r2SCAN+rVV10 gives HgBeTe2 (space group Pmc21) a one-dimensional rms displacement of Hg atoms at 0 K of 0.043 angstrom, a one-dimensional rms displacement of Be atoms at 0 K of 0.074 angstrom and a one-dimensional rms displacement of Te atoms at 0 K of 0.040 angstrom. r2SCAN+rVV10 gives RbNbOBr4 (space group C2) a one-dimensional rms displacement of Rb atoms at 0 K of 0.058 angstrom, a one-dimensional rms displacement of Nb atoms at 0 K of 0.039 angstrom, a one-dimensional rms displacement of O atoms at 0 K of 0.064 angstrom and a one-dimensional rms displacement of Br atoms at 0 K of 0.051 angstrom. DFT-r2SCAN gives TaIrSi (space group F-43m) a one-dimensional rms displacement of Ta atoms at 0 K of 0.026 angstrom, a one-dimensional rms displacement of Ir atoms at 0 K of 0.026 angstrom and a one-dimensional rms displacement of Si atoms at 0 K of 0.045 angstrom. r2SCAN+U predicts that pyrochlore Tm₂Mn₂O₇ has a one-dimensional rms displacement of Tm atoms at 0 K of 0.032 angstrom, a one-dimensional rms displacement of Mn atoms at 0 K of 0.033 angstrom and a one-dimensional rms displacement of O atoms at 0 K of 0.051 angstrom. r2SCAN+rVV10 gives PdBr2 (space group C2/c) a one-dimensional rms displacement of Pd atoms at 0 K of 0.044 angstrom and a one-dimensional rms displacement of Br atoms at 0 K of 0.051 angstrom. DFT-r2SCAN gives MnV₃S₈ (space group P6₃mc) a one-dimensional rms displacement of Mn atoms at 0 K of 0.043 angstrom, a one-dimensional rms displacement of V atoms at 0 K of 0.046 angstrom and a one-dimensional rms displacement of S atoms at 0 K of 0.051 angstrom. DFT-r2SCAN gives H-type La2Si2O7 (space group P-1) a one-dimensional rms displacement of La atoms at 0 K of 0.034 angstrom, a one-dimensional rms displacement of Si atoms at 0 K of 0.041 angstrom and a one-dimensional rms displacement of O atoms at 0 K of 0.058 angstrom. DFT-r2SCAN gives K(H₃PO₄)(H₂PO₄) (space group P2₁/c) a one-dimensional rms displacement of K atoms at 0 K of 0.069 angstrom, a one-dimensional rms displacement of H atoms at 0 K of 0.130 angstrom, a one-dimensional rms displacement of P atoms at 0 K of 0.053 angstrom and a one-dimensional rms displacement of O atoms at 0 K of 0.075 angstrom. DFT-r2SCAN gives Ca₂MgWO₆ (space group P2₁/c) a one-dimensional rms displacement of Ca atoms at 0 K of 0.049 angstrom, a one-dimensional rms displacement of Mg atoms at 0 K of 0.048 angstrom, a one-dimensional rms displacement of W atoms at 0 K of 0.026 angstrom and a one-dimensional rms displacement of O atoms at 0 K of 0.056 angstrom. r2SCAN+U gives Cu₂NiF₅ (space group Cmcm) a one-dimensional rms displacement of Cu atoms at 0 K of 0.049 angstrom, a one-dimensional rms displacement of Ni atoms at 0 K of 0.043 angstrom and a one-dimensional rms displacement of F atoms at 0 K of 0.069 angstrom. r2SCAN+U gives Zn₂Mn₂Nb₂O₉ (space group P-3c1) a one-dimensional rms displacement of Zn atoms at 0 K of 0.047 angstrom, a one-dimensional rms displacement of Mn atoms at 0 K of 0.044 angstrom, a one-dimensional rms displacement of Nb atoms at 0 K of 0.033 angstrom and a one-dimensional rms displacement of O atoms at 0 K of 0.057 angstrom. r2SCAN+U gives SrMn3(PO4)3 (space group Imma) a one-dimensional rms displacement of Sr atoms at 0 K of 0.043 angstrom, a one-dimensional rms displacement of Mn atoms at 0 K of 0.042 angstrom, a one-dimensional rms displacement of P atoms at 0 K of 0.040 angstrom and a one-dimensional rms displacement of O atoms at 0 K of 0.058 angstrom. DFT-r2SCAN gives ZnInGaO4 (space group R3m) a one-dimensional rms displacement of Zn atoms at 0 K of 0.041 angstrom, a one-dimensional rms displacement of In atoms at 0 K of 0.033 angstrom, a one-dimensional rms displacement of Ga atoms at 0 K of 0.035 angstrom and a one-dimensional rms displacement of O atoms at 0 K of 0.053 angstrom. DFT-r2SCAN gives Li₃Al(BO₃)₂ (space group P-1) a one-dimensional rms displacement of Li atoms at 0 K of 0.082 angstrom, a one-dimensional rms displacement of Al atoms at 0 K of 0.046 angstrom, a one-dimensional rms displacement of B atoms at 0 K of 0.053 angstrom and a one-dimensional rms displacement of O atoms at 0 K of 0.058 angstrom. DFT-r2SCAN predicts that InHf₃F₁₅ (space group R-3c) has a one-dimensional rms displacement of In atoms at 0 K of 0.033 angstrom, a one-dimensional rms displacement of Hf atoms at 0 K of 0.027 angstrom and a one-dimensional rms displacement of F atoms at 0 K of 0.061 angstrom. DFT-r2SCAN gives Sr2Mg2P3 (space group C2/m) a one-dimensional rms displacement of Sr atoms at 0 K of 0.043 angstrom, a one-dimensional rms displacement of Mg atoms at 0 K of 0.057 angstrom and a one-dimensional rms displacement of P atoms at 0 K of 0.052 angstrom. r2SCAN+U gives Ba3Mn2HfO9 (space group P63/mmc) a one-dimensional rms displacement of Ba atoms at 0 K of 0.035 angstrom, a one-dimensional rms displacement of Mn atoms at 0 K of 0.034 angstrom, a one-dimensional rms displacement of Hf atoms at 0 K of 0.026 angstrom and a one-dimensional rms displacement of O atoms at 0 K of 0.056 angstrom. DFT-r2SCAN predicts that CaMg2MnSe4 (space group I4/mmm) has a one-dimensional rms displacement of Ca atoms at 0 K of 0.050 angstrom, a one-dimensional rms displacement of Mg atoms at 0 K of 0.067 angstrom, a one-dimensional rms displacement of Mn atoms at 0 K of 0.055 angstrom and a one-dimensional rms displacement of Se atoms at 0 K of 0.044 angstrom. DFT-r2SCAN gives SrCuP₂O₇ (space group P2₁/c) a one-dimensional rms displacement of Sr atoms at 0 K of 0.042 angstrom, a one-dimensional rms displacement of Cu atoms at 0 K of 0.042 angstrom, a one-dimensional rms displacement of P atoms at 0 K of 0.040 angstrom and a one-dimensional rms displacement of O atoms at 0 K of 0.058 angstrom. DFT-r2SCAN predicts that La₃YO₆ (space group Ia-3) has a one-dimensional rms displacement of La atoms at 0 K of 0.032 angstrom, a one-dimensional rms displacement of Y atoms at 0 K of 0.036 angstrom and a one-dimensional rms displacement of O atoms at 0 K of 0.059 angstrom. DFT-r2SCAN gives wurtzite BeO (space group P6₃mc) a one-dimensional rms displacement of Be atoms at 0 K of 0.055 angstrom and a one-dimensional rms displacement of O atoms at 0 K of 0.046 angstrom. DFT-r2SCAN gives CaBe2Ge2-type LaNi₂As₂ a one-dimensional rms displacement of La atoms at 0 K of 0.034 angstrom, a one-dimensional rms displacement of Ni atoms at 0 K of 0.048 angstrom and a one-dimensional rms displacement of As atoms at 0 K of 0.039 angstrom. DFT-r2SCAN predicts that stannite CuZn₂GaS₄ has a one-dimensional rms displacement of Cu atoms at 0 K of 0.052 angstrom, a one-dimensional rms displacement of Zn atoms at 0 K of 0.047 angstrom, a one-dimensional rms displacement of Ga atoms at 0 K of 0.042 angstrom and a one-dimensional rms displacement of S atoms at 0 K of 0.049 angstrom. DFT-r2SCAN gives SmAsO₄ (space group I4₁/amd) a one-dimensional rms displacement of Sm atoms at 0 K of 0.031 angstrom, a one-dimensional rms displacement of As atoms at 0 K of 0.034 angstrom and a one-dimensional rms displacement of O atoms at 0 K of 0.059 angstrom.